DFT results

Task: estimate the LDA result for Co3Cr3Ge2 (space group #187).
Answer: DOS within ~0.2 eV of EF 1.188 states/eV per atom

Q: What does PBEsol give for HfTa3Si4 (space group Pmmm) (at 5 GPa)?
A: The DOS within ~0.2 eV of EF is 0.396 states/eV per atom.

Q: What does vdW-DF give for O5TaW (space group #38) (on the lattice of RuWO5)?
A: The DOS within ~0.2 eV of EF is 0.386 states/eV per atom.

Task: estimate the PBE result for OTi (space group #194) (remark: doubtful).
Answer: DOS within ~0.2 eV of EF 0.175 states/eV per atom

Task: estimate the r2SCAN+SOC result for HfTiN (space group Cmmm) (+2.4% uniaxial strain along [010], other dimensions held).
Answer: DOS within ~0.2 eV of EF 0.434 states/eV per atom

Q: What does PBEsol give for Fe2P-type GePt2 (space group #189)?
A: The DOS within ~0.2 eV of EF is 0.224 states/eV per atom.

Task: estimate the PBE result for a sheet of NiTe.
Answer: DOS within ~0.2 eV of EF 0.928 states/eV per atom

Task: estimate the PBEsol result for Ba2Cu2PSb (space group P-6m2) (-1% biaxial strain in the (0001) plane).
Answer: DOS within ~0.2 eV of EF 0.244 states/eV per atom and average in-plane stress (tensile positive) -1.401 GPa